Computed values

hexagonal NbMn₆P₄ (P6̄m2) was studied in LDA, where its maximum magnetic moment on an individual atom equals 0.87 μ_B, its μ_0M_s equals 0.40 T, its absolute value of the spin polarization at EF equals 66 % and its lowest energy among non-FM spin configurations, referenced to FM equals 10 meV per magnetic atom.

Within PBE, rhombohedral KGdO₂ (R3̄m) is found to have a maximum magnetic moment on an individual atom of 6.80 μ_B, a μ_0M_s of 0.00 T and a lowest energy among non-FM spin configurations, referenced to FM of -7 meV per magnetic atom.